Simulation summary

- gaseous RhMe, name: methylrhodium: G0W0@ωB97X-D3(BJ)//ωB97X-D3(BJ) (remark: not checked against measurements; a ground state's spin is unsure) binding energy of the occupied level numbered 7 from the HOMO, degenerate sets counted once 10.3 eV, binding energy of the occupied level numbered 8 from the HOMO, degenerate sets counted once 10.9 eV, binding energy of the occupied level numbered 9 from the HOMO, degenerate sets counted once 13.4 eV, binding energy of the occupied level numbered 10 from the HOMO, degenerate sets counted once 21.1 eV
- gaseous Ge(OMe)2, name: dimethoxogermanium: G0W0@ωB97X-D3(BJ)//ωB97X-D3(BJ) binding energy of the occupied level numbered 7 from the HOMO, degenerate sets counted once 15.3 eV, binding energy of the occupied level numbered 8 from the HOMO, degenerate sets counted once 15.3 eV, binding energy of the occupied level numbered 9 from the HOMO, degenerate sets counted once 15.6 eV, binding energy of the occupied level numbered 10 from the HOMO, degenerate sets counted once 16.0 eV, binding energy of the occupied level numbered 11 from the HOMO, degenerate sets counted once 17.6 eV
- gaseous V(SiMe3)Cl3, name: trichloro(trimethylsilyl)vanadium: G0W0@ωB97X-D3(BJ)//ωB97X-D3(BJ) (remark: not checked against measurements) binding energy of the occupied level numbered 7 from the HOMO, degenerate sets counted once 12.2 eV, binding energy of the occupied level numbered 8 from the HOMO, degenerate sets counted once 12.3 eV, binding energy of the occupied level numbered 9 from the HOMO, degenerate sets counted once 12.9 eV, binding energy of the occupied level numbered 10 from the HOMO, degenerate sets counted once 13.6 eV, binding energy of the occupied level numbered 11 from the HOMO, degenerate sets counted once 13.7 eV, binding energy of the occupied level numbered 12 from the HOMO, degenerate sets counted once 14.0 eV
- gaseous BCl(OH)2, name: chlorodihydroxyborane: G0W0@ωB97X-D3(BJ)//ωB97X-D3(BJ) binding energy of the occupied level numbered 7 from the HOMO, degenerate sets counted once 18.0 eV
- gaseous Pd(O2CH)2, name: bis(formato)palladium: G0W0@ωB97X-D3(BJ)//ωB97X-D3(BJ) (remark: not checked against measurements) binding energy of the occupied level numbered 7 from the HOMO, degenerate sets counted once 12.4 eV, binding energy of the occupied level numbered 8 from the HOMO, degenerate sets counted once 12.8 eV, binding energy of the occupied level numbered 9 from the HOMO, degenerate sets counted once 13.2 eV, binding energy of the occupied level numbered 10 from the HOMO, degenerate sets counted once 13.9 eV, binding energy of the occupied level numbered 11 from the HOMO, degenerate sets counted once 15.9 eV, binding energy of the occupied level numbered 12 from the HOMO, degenerate sets counted once 16.2 eV
- gaseous Mo(CO)(N2), name: carbonyl(dinitrogen)molybdenum: G0W0@ωB97X-D3(BJ)//ωB97X-D3(BJ) (remark: not checked against measurements; a ground state's spin is unsure) binding energy of the occupied level numbered 7 from the HOMO, degenerate sets counted once 14.7 eV, binding energy of the occupied level numbered 8 from the HOMO, degenerate sets counted once 15.0 eV, binding energy of the occupied level numbered 9 from the HOMO, degenerate sets counted once 16.1 eV, binding energy of the occupied level numbered 10 from the HOMO, degenerate sets counted once 16.7 eV, binding energy of the occupied level numbered 11 from the HOMO, degenerate sets counted once 18.0 eV, binding energy of the occupied level numbered 12 from the HOMO, degenerate sets counted once 19.9 eV
- gaseous ZrCl2(OiPr), name: dichloro(isopropoxo)zirconium: G0W0@ωB97X-D3(BJ)//ωB97X-D3(BJ) (remark: not checked against measurements) binding energy of the occupied level numbered 7 from the HOMO, degenerate sets counted once 12.9 eV, binding energy of the occupied level numbered 8 from the HOMO, degenerate sets counted once 13.5 eV, binding energy of the occupied level numbered 9 from the HOMO, degenerate sets counted once 14.2 eV, binding energy of the occupied level numbered 10 from the HOMO, degenerate sets counted once 14.3 eV, binding energy of the occupied level numbered 11 from the HOMO, degenerate sets counted once 15.4 eV, binding energy of the occupied level numbered 12 from the HOMO, degenerate sets counted once 16.0 eV
- gaseous InMe(NEtMe), name: (ethylmethylamido)(methyl)indium: G0W0@ωB97X-D3(BJ)//ωB97X-D3(BJ) (remark: not checked against measurements) binding energy of the occupied level numbered 7 from the HOMO, degenerate sets counted once 12.5 eV, binding energy of the occupied level numbered 8 from the HOMO, degenerate sets counted once 13.2 eV, binding energy of the occupied level numbered 9 from the HOMO, degenerate sets counted once 13.8 eV, binding energy of the occupied level numbered 10 from the HOMO, degenerate sets counted once 14.2 eV, binding energy of the occupied level numbered 11 from the HOMO, degenerate sets counted once 15.1 eV, binding energy of the occupied level numbered 12 from the HOMO, degenerate sets counted once 15.6 eV
- gaseous C6F14, name: perfluorohexane: G0W0@ωB97X-D3(BJ)//ωB97X-D3(BJ) binding energy of the occupied level numbered 7 from the HOMO, degenerate sets counted once 17.0 eV, binding energy of the occupied level numbered 8 from the HOMO, degenerate sets counted once 17.4 eV, binding energy of the occupied level numbered 9 from the HOMO, degenerate sets counted once 17.9 eV, binding energy of the occupied level numbered 10 from the HOMO, degenerate sets counted once 18.2 eV, binding energy of the occupied level numbered 11 from the HOMO, degenerate sets counted once 19.9 eV
- gaseous W(CO)5(CNMe), name: pentacarbonyl(methyl isocyanide)tungsten: G0W0@ωB97X-D3(BJ)//ωB97X-D3(BJ) (remark: not checked against measurements) binding energy of the occupied level numbered 7 from the HOMO, degenerate sets counted once 14.9 eV, binding energy of the occupied level numbered 8 from the HOMO, degenerate sets counted once 15.3 eV, binding energy of the occupied level numbered 9 from the HOMO, degenerate sets counted once 15.6 eV, binding energy of the occupied level numbered 10 from the HOMO, degenerate sets counted once 16.3 eV, binding energy of the occupied level numbered 11 from the HOMO, degenerate sets counted once 16.9 eV, binding energy of the occupied level numbered 12 from the HOMO, degenerate sets counted once 18.3 eV
- gaseous YEt2(NH2), name: amidodiethylyttrium: G0W0@ωB97X-D3(BJ)//ωB97X-D3(BJ) (remark: not checked against measurements) binding energy of the occupied level numbered 7 from the HOMO, degenerate sets counted once 14.7 eV, binding energy of the occupied level numbered 8 from the HOMO, degenerate sets counted once 15.1 eV, binding energy of the occupied level numbered 9 from the HOMO, degenerate sets counted once 15.2 eV, binding energy of the occupied level numbered 10 from the HOMO, degenerate sets counted once 15.3 eV, binding energy of the occupied level numbered 11 from the HOMO, degenerate sets counted once 19.5 eV, binding energy of the occupied level numbered 12 from the HOMO, degenerate sets counted once 23.7 eV
- gaseous MoCl(CO), name: carbonylchloromolybdenum: G0W0@ωB97X-D3(BJ)//ωB97X-D3(BJ) (remark: not checked against measurements) binding energy of the occupied level numbered 7 from the HOMO, degenerate sets counted once 15.8 eV, binding energy of the occupied level numbered 8 from the HOMO, degenerate sets counted once 16.5 eV, binding energy of the occupied level numbered 9 from the HOMO, degenerate sets counted once 16.6 eV, binding energy of the occupied level numbered 10 from the HOMO, degenerate sets counted once 17.0 eV, binding energy of the occupied level numbered 11 from the HOMO, degenerate sets counted once 19.9 eV, binding energy of the occupied level numbered 12 from the HOMO, degenerate sets counted once 23.5 eV